SOGGA predicts that a (001)-oriented surface of Sc-Co compound Sc5Co2 (space group C2/c) (15.8 Å film) has an electron work function of 3.39 eV.